NaBaSF [P4/nmm] was studied in PET-MAD-S 1.6 (machine-learned potential), where its formation energy per atom equals -2.68 eV/atom.
Within r2SCAN, YAgNi [Imma] is found to have a formation energy per atom of -0.18 eV/atom.
LiCuSc<sub>2</sub>Te<sub>4</sub> [I-42m] was studied in PBEsol, where its formation energy per atom equals -0.75 eV/atom.
In2AlGa3N6 [P1] was studied in PBEsol (remark: doubtful: two programs disagree under PBEsol), where its formation energy per atom equals -0.50 eV/atom.
Within r2SCAN, CsGaF<sub>4</sub> [P4/mmm] is found to have a formation energy per atom of -3.03 eV/atom.
Within r2SCAN, ScAuCu [Cmcm] is found to have a formation energy per atom of -0.57 eV/atom.
CaRhZn [Imma] was studied in PET-OMAD-S (machine-learned potential), where its formation energy per atom equals -0.48 eV/atom.
CrCo<sub>2</sub>Ni<sub>2</sub> [C2/m] was studied in HSE06 (remark: doubtful: the cell isn't fully relaxed), where its formation energy per atom equals 0.00 eV/atom.